First-principles data

Formula	Symmetry	Case	Functional	Remark	Largest local d moment surviving at long times in the paramagnet [μ_B]	Largest instantaneous d-shell magnetic moment [μ_B]
CrMnSe4	P2/m	two-dimensional crystal, number of layers: 1	PBEsol+DMFT	-	3.049	3.300
LaMnOTe2	C2/m	Sb on the Te site (Sb_Te) (3-fold site), site fraction 1/12	PBEsol+DMFT	not the ground state	4.410	4.463
Co4FeNi3	P-6m2	-	PBEsol+DMFT	-	2.044	2.490
HfCoNi4	F-43m	-	PBEsol+DMFT	-	1.572	1.831
2H-CrS2	P63/mmc	neutral S interstitial, 24-atom cell	PBEsol+DMFT	-	0.103	1.922
HfTiSi	P31m	-	PBEsol+DMFT	-	0.108	1.628
Sr2Ni3AuSb4	C222	-	PBEsol+DMFT	-	0.226	0.979
NiC4N6	P4_2/mnm	-	PBEsol+DMFT	-	1.777	1.851